First-principles data

I adlayer on θ-CuAl₂(101) (Al/Cu termination) (supercell area of 1.41 nm²) was studied in rev-vdW-DF2 (remark: not checked against measurements; the surface itself rearranges), where its mean reaction energy per adsorbate for forming the adlayer from I2(g), at 5.7 nm⁻² equals -1.63 eV and its mean reaction energy per adsorbate for forming the adlayer from I2(g), at 7.1 nm⁻² equals -1.44 eV. Within optB88-vdW//rev-vdW-DF2, an adlayer of atomic H on Al-terminated Ni2Al3(10-11) (1.21 nm² cell) (remark: not checked against measurements; the surface itself rearranges; at best metastable in rev-vdW-DF2) is found to have a mean reaction energy per adsorbate for forming the adlayer from H₂(g), at 24.0 nm⁻² of -0.03 eV. Within optB88-vdW//rev-vdW-DF2, an adlayer of atomic O on Al/Cu-terminated η2-CuAl(001) (axes b < c < a) (1.23 nm² cell) (remark: not checked against measurements; the surface itself rearranges; at best metastable in rev-vdW-DF2; lies above a mixture of thinner and denser layers in rev-vdW-DF2) is found to have a mean reaction energy per adsorbate for forming the adlayer from O₂(g), at 6.5 nm⁻² of -4.13 eV. Within optB88-vdW//rev-vdW-DF2, an adlayer of PtCp on Pt(111) (supercell area of 1.69 nm²) (remark: not checked against measurements; at best metastable in rev-vdW-DF2; a forced packing, past saturation) is found to have an adlayer formation energy per adsorbate at 5.9/nm², with bulk Pt, gaseous CH₄ and gaseous H₂ as reference states of 6.11 eV. an adlayer of SiH on Ir(100) (1.19 nm² cell) was studied in optB88-vdW//rev-vdW-DF2, where its E_form per adsorbate (mean, 0.8 nm⁻², reference states SiH₄(g), H₂(g)) equals -2.81 eV, its E_form per adsorbate (mean, 2.5 nm⁻², reference states SiH₄(g), H₂(g)) equals -2.85 eV, its E_form per adsorbate (mean, 5.0 nm⁻², reference states SiH₄(g), H₂(g)) equals -2.88 eV, its E_form per adsorbate (mean, 7.6 nm⁻², reference states SiH₄(g), H₂(g)) equals -2.74 eV, its E_form per adsorbate (mean, 8.4 nm⁻², reference states SiH₄(g), H₂(g)) equals -2.60 eV and its E_form per adsorbate (mean, 10.1 nm⁻², reference states SiH₄(g), H₂(g)) equals -2.35 eV. SiF adlayer on the Rh(100) surface (supercell area of 1.16 nm²) was studied in RPBE//rev-vdW-DF2, where its average formation energy per adsorbate at a coverage of 13.8 nm⁻², relative to gas-phase HF, SiH₄ and H₂ equals -2.34 eV. O overlayer of adatoms on Al-terminated NiAl(100) (supercell area of 1.0 nm²) was studied in optB88-vdW//rev-vdW-DF2 (remark: not checked against measurements; the surface itself rearranges), where its mean reaction energy per adsorbate for forming the adlayer from O₂(g), at 12.1 nm⁻² equals -4.67 eV. Within optB88-vdW//rev-vdW-DF2, an adlayer of SiH on Si/Ti-terminated Ti5Si3(0001) (1.44 nm² cell) (remark: not checked against measurements; the program warned about an electronic state) is found to have an E_form per adsorbate (mean, 0.7 nm⁻², reference states SiH₄(g), H₂(g)) of -0.80 eV, an E_form per adsorbate (mean, 4.2 nm⁻², reference states SiH₄(g), H₂(g)) of -0.69 eV and an E_form per adsorbate (mean, 13.9 nm⁻², reference states SiH₄(g), H₂(g)) of -0.28 eV.